DFT results

compound; space group; system; experiment; method; remark; result
K3Ni2F7; I4/mmm; -; a = 4.015, c = 21.073 Å (Sr3Ti2O7 type); hybrid DFT (HSE06); not the ground state; "lattice parameter a 4.041 angstrom; c 21.18 angstrom"
orthorhombic InGaS2Se; Cmc21; -; -; HSE06+D3; -; "lattice parameter a 3.847 angstrom; lattice parameter b 19.87 angstrom; c 6.209 angstrom; density 4.586 g/cm3; nearest-neighbor distance averaged over all atoms 2.351 angstrom; mean interlayer spacing ⟨d⟩ 9.934 angstrom"
monoclinic NbPtS3Se; Pm; -; -; r²SCAN+D3(BJ); -; "lattice parameter a 5.656 angstrom; lattice parameter b 3.477 angstrom; c 5.917 angstrom; density 6.611 g/cm3; nearest-neighbor distance averaged over all atoms 2.419 angstrom; average distance between Se and its 4 nearest neighbours 2.733 angstrom"
PbCd4S3Se2; C2/m; -; -; DFT (r2SCAN); -; "lattice parameter a 13.26 angstrom; lattice parameter b 3.981 angstrom; c 9.806 angstrom"
tetragonal BaSrMnO4; I4mm; La-for-Sr substitution, 1-in-4 replacement; -; DFT (r2SCAN); -; "lattice parameter a 3.895 angstrom; c 12.80 angstrom; doped-site bond distance d_avg, averaged over the 9 nearest neighbours 2.612 angstrom; ΔV_atom/V_atom 1.159 %"
tetragonal SrAg2Si2; I4/mmm; La-for-Sr substitution, 1-in-5 replacement; -; DFT (r2SCAN); -; "lattice parameter a 4.368 angstrom; c 10.54 angstrom; doped-site bond distance d_avg, averaged over the 16 nearest neighbours 3.354 angstrom; ΔV_atom/V_atom -0.465 %"
rhombohedral Hf4Ti4C5; R3m; Cl-for-C substitution (site 3 of 3), 1-in-10 replacement; -; DFT (r2SCAN); -; "lattice parameter a 6.392 angstrom; c 15.80 angstrom; doped-site bond distance d_avg, averaged over the 6 nearest neighbours 2.445 angstrom; ΔV_atom/V_atom 3.383 %"
α2-Ti3Al; -; Re-for-Ti substitution, 1-in-18 replacement; -; DFT (r2SCAN); -; "lattice parameter a 5.756 angstrom; c 4.610 angstrom; doped-site bond distance d_avg, averaged over the 12 nearest neighbours 2.830 angstrom; ΔV_atom/V_atom -1.207 %"
kesterite-type Cu2ZnSnS4; -; Si-for-Sn substitution, 1-in-5 replacement; -; DFT (r2SCAN); -; "lattice parameter a 5.379 angstrom; c 10.74 angstrom; doped-site bond distance d_avg, averaged over the 4 nearest neighbours 2.168 angstrom; ΔV_atom/V_atom -1.976 %"
rhombohedral ordered ScHf0.75Zr0.25N2; R-3m; -; -; DFT (r2SCAN); -; "lattice parameter a 6.386 angstrom; c 15.66 angstrom"
monoclinic ordered SrHf0.5Ti0.5O3; C2/m; -; -; DFT (r2SCAN); -; "lattice parameter a 9.775 angstrom; lattice parameter b 5.653 angstrom; c 5.680 angstrom"
orthorhombic HfSnO4; Cmmm; -; -; DFT (r2SCAN); -; "lattice parameter a 6.779 angstrom; lattice parameter b 6.831 angstrom; c 3.201 angstrom"
hexagonal NbSi2; -; -; a = 4.785, c = 6.576 Å (CrSi2 type (C40), X-ray diffraction), density 5.7 g/cm³ (X-ray); DFT (r2SCAN); -; "lattice parameter a 4.796 angstrom; c 6.578 angstrom; density 5.668 g/cm3; nearest-neighbor distance averaged over all atoms 2.576 angstrom; shortest nearest-neighbor distance 2.557 angstrom"
trigonal ordered Hf0.5Ti1.5C; P-3m1; Mn-for-Hf substitution, 25% Mn-doped; -; DFT (PBEsol); -; "lattice parameter a 6.117 angstrom; c 4.933 angstrom; doped-site bond distance d_avg, averaged over the 3 nearest neighbours 1.969 angstrom; ΔV_atom/V_atom -3.222 %"
MgPb3Sn2Se6; P3m1; -; -; DFT (r2SCAN); -; "lattice parameter a 4.242 angstrom; c 20.98 angstrom"
orthorhombic TiIr2Al8; Immm; -; -; DFT (r2SCAN); -; "lattice parameter a 3.930 angstrom; lattice parameter b 7.547 angstrom; c 11.37 angstrom"
monoclinic Ti2ZrMoTe8; P2/m; -; -; r²SCAN+rVV10; not the ground state; "lattice parameter a 6.631 angstrom; lattice parameter b 7.628 angstrom; c 6.653 angstrom; density 6.433 g/cm3; nearest-neighbor distance averaged over all atoms 2.782 angstrom; β (conventional cell) 90.03 °"
cubic Cs2TeI6; Fm-3m; Se-for-I substitution, 1-in-24 replacement; -; DFT (r2SCAN); -; "lattice parameter a 11.85 angstrom; ⟨dNN⟩ at the dopant site 2.478 angstrom; ΔV_atom/V_atom -1.318 %"
Ni5AsTe2; -; two-dimensional (2D) nanosheet; -; DFT (r2SCAN); doubtful: the cell's symmetry or starting geometry may have kept it from a lower structure; "lattice parameter a 3.727 angstrom; thickness between the outermost atoms 6.526 angstrom"
ordered Hf0.5Zr0.5SSe; -; As-for-S substitution (next to 2 Hf and 1 Zr) in a sheet, 1-in-12 replacement; -; DFT (r2SCAN); -; "lattice parameter a 3.726 angstrom; lattice parameter b 12.88 angstrom; thickness between the outermost atoms 3.255 angstrom; doped-site bond distance d_avg, averaged over the 3 nearest neighbours 2.633 angstrom; relative variation of the area per atom -0.507 %"
tetragonal ordered BaIn0.5Ga1.5Ge2; P-4m2; Zn-for-In substitution, 1-in-4 replacement; -; DFT (r2SCAN); -; "lattice parameter a 4.849 angstrom; c 10.06 angstrom; doped-site bond distance d_avg, averaged over the 4 nearest neighbours 2.653 angstrom; ΔV_atom/V_atom -1.552 %"
Ge; -; substitutional Mo atom, 1-in-54 replacement; -; DFT (r2SCAN); -; "lattice parameter a 5.681 angstrom; doped-site bond distance d_avg, averaged over the 4 nearest neighbours 2.494 angstrom; ΔV_atom/V_atom 0.396 %"
orthorhombic MoNiP; Pnma; -; MoNiP (ordered Fe2P (C22) type, P-62m): density 8.26 g/cm³ (measured density); DFT (r2SCAN); -; "lattice parameter a 5.752 angstrom; lattice parameter b 3.627 angstrom; c 6.987 angstrom; density 8.458 g/cm3; nearest-neighbor distance averaged over all atoms 2.290 angstrom; shortest nearest-neighbor distance 2.221 angstrom"
triclinic CaNb3O8; P1; Ti-for-Nb substitution (site 3 of 3), 1-in-9 replacement; -; DFT (r2SCAN); -; "lattice parameter a 3.896 angstrom; lattice parameter b 6.843 angstrom; c 6.948 angstrom; doped-site bond distance d_avg, averaged over the 6 nearest neighbours 2.022 angstrom; ΔV_atom/V_atom -0.887 %"